Computed values

crystal	system	functional	remark	trap energy ET − EV for the 0/-2 transition, with respect to the a-La₂O₃ valence band [eV]
O_i near the a-La₂O₃/a-SiO₂ interface	amorphous La₂O₃ side of interface 1, depth 4.4 Å, bound to 2 La and 1 Si in the +2 charge state, 2 La and 1 Si in the -2 state	HISS	one site in one model; includes a wider rearrangement of the stack; the defect moves or rebonds away from this site; its depth differs with its charge; the same calculation in HSE06 missed its lab check	2.27